DFT results

Task: estimate the DFT-HSE06 result for LiZrCoSi (F-43m) (at the lattice parameters of LiZrIrSi).
Answer: elastic modulus C<sub>44</sub> 61.21 GPa, largest local magnetic moment (spin contribution) 0.000 μ_B, ν (Hill average) 0.225, v<sub>L</sub> (polycrystal) 5.644 km s⁻¹, S-wave velocity of the polycrystalline material 3.361 km s⁻¹ and Debye temperature from elastic constants 453.1 K

Task: estimate the DFT-r2SCAN result for 2H delafossite AgAlO<sub>2</sub> (+3.6% [11-20]/[1-100] shear strain).
Answer: CBM effective mass 0.52 m_e

Task: estimate the rev-vdW-DF2 result for 1T-HfSe2 (P-3m1) (+1.5% uniaxial strain along [0001]).
Answer: m<sub>h</sub>* (harmonic average over directions) 0.240 m_e, energy difference ΔE with respect to the unstrained lattice 0.542 meV/atom and uniaxial stress (+ tensile, − compressive) 0.518 GPa

Task: estimate the DFT-PBEsol result for monoclinic GaInAl2N4 (No. 12) (uniaxially strained by +1.5% along [001]).
Answer: energy difference ΔE with respect to the unstrained lattice 2.160 meV/atom and uniaxial stress (+ tensile, − compressive) 4.688 GPa

Task: estimate the DFT (LDA) result for 4H-Ag (P6<sub>3</sub>/mmc) (uniaxial [11-20] strain of +1%).
Answer: DOS within ~0.2 eV of E<sub>F</sub> 0.279 states/eV per atom, average electron speed at the Fermi level 13.58 10⁵ m/s, energy difference ΔE with respect to the unstrained lattice 0.522 meV/atom and uniaxial stress (+ tensile, − compressive) 0.820 GPa

Q: What does N12 give for Mg<sub>4</sub>SSe<sub>2</sub>Te (Fmm2)?
A: The atomic volume is 26.3 Å3/atom.

Q: What does MACE-MPA-0 (machine-learned potential) give for In<sub>3</sub>Y<sub>3</sub>RhCuZn (P-62c)?
A: The Hill shear modulus is 33.76 GPa, the Hill-averaged Young's modulus is 88.56 GPa, the elastic modulus C<sub>11</sub> is 122.7 GPa, the elastic modulus C<sub>12</sub> is 47.96 GPa, the elastic modulus C<sub>13</sub> is 69.73 GPa and the elastic modulus C<sub>33</sub> is 87.54 GPa.

Q: What does MACE-MPA-0+D3(BJ) (machine-learned potential) give for LiCd<sub>2</sub>GaS<sub>4</sub> (I-42m)?
A: The lowest Γ-point phonon frequency excluding acoustic modes (imaginary reported as negative) is 59.44 1/cm.

Q: What does MACE-MPA-0 (machine-learned potential) give for Mn<sub>2</sub>Ga<sub>5</sub> (P4/mbm) (biaxial ε<sub>∥</sub> = +1.2%, (110) plane)?
A: The energy difference ΔE with respect to the unstrained lattice is 2.415 meV/atom and the average in-plane stress (σ<sub>xx</sub> + σ<sub>yy</sub>)/2 (tensile > 0) is 2.078 GPa.

Q: What does DFT-r2SCAN give for HfZr<sub>2</sub>C<sub>2</sub> (P3m1)?
A: The E<sub>f</sub> is -0.89 eV per atom.

Q: What does DFT-r2SCAN give for MnRh<sub>2</sub>In (P4/mmm) (biaxial ε<sub>∥</sub> = -1%, (001) plane)?
A: The atomic volume is 15.1 Å3/atom.

Q: What does DD-r2SCANH give for HgZn<sub>4</sub>S<sub>3</sub>Se<sub>2</sub> (I-4m2)?
A: The calculated band-gap energy is 2.05 eV.